Simulation summary

Within the study of adsorption in BEEF-vdW (on RPBE's structures), a Pt4Sn3Sb(10-10) slab in No. 194 (slab: large) is found to have a spread of the adsorption energy of H over BEEF-vdW's ensemble of 0.11 eV, a spread of the adsorption energy of CO over BEEF-vdW's ensemble of 0.15 eV and a spread of the adsorption energy of H less that of CO over BEEF-vdW's ensemble of 0.09 eV.